formula	symmetry	case	theory	remark	result
θ-Al2O3	C2/m	Si-N pair (Si_Al–N_O), charge +1, spin 1/2, on the Al site with 4 O at a mean 1.77 Å and the O site with 3 Al at a mean 1.79 Å, about C1 symmetry, nucleus: O with 1 Si at 1.64 Å and 2 Al at 1.97 to 1.98 Å, 2.69 Å from the atom with the most spin	DD-PBE0 on HSE06 geometries	-	isotropic part of the ¹⁷O hyperfine tensor -3.52 MHz; ¹⁷O anisotropic HFCC A_aniso (A∥ = A_iso + 2A_aniso) -3.81 MHz; Voronoi spin population of the atom 0.019 electrons
HfO2	Pca21	N on O's site next to Ta on Hf's site, charge +1, spin 1/2, on the O site with 3 Hf at a mean 2.10 Å, about C1 symmetry, nucleus: O with 3 Hf at 2.03 to 2.15 Å, 2.84 Å from the atom with the most spin	PBEsol on HSE06 geometries	the electron may be partly the host's own	isotropic part of the ¹⁷O hyperfine tensor -6.12 MHz; ¹⁷O anisotropic HFCC A_aniso (A∥ = A_iso + 2A_aniso) -3.74 MHz; ¹⁷O NQCC 1.77 MHz; Voronoi spin population of the atom 0.022 electrons
monoclinic ZrO2	P21/c	vacancy-Nb pair (V_O–Nb_Zr), charge -1, spin 1, on the O site with 4 Zr at a mean 2.21 Å, about C1 symmetry, nucleus: O with 3 Zr at 2.17 to 2.19 Å and 1 Nb at 2.24 Å, 2.24 Å from the atom with the most spin	HSE06	-	isotropic part of the ¹⁷O hyperfine tensor 1.20 MHz; ¹⁷O anisotropic HFCC A_aniso (A∥ = A_iso + 2A_aniso) 1.91 MHz; ¹⁷O NQCC 0.64 MHz; asymmetry parameter of the electric-field-gradient (EFG) tensor 0.77; Voronoi spin population of the atom 0.064 electrons; atomic p spin population ρp (PAW sphere) 0.009 electrons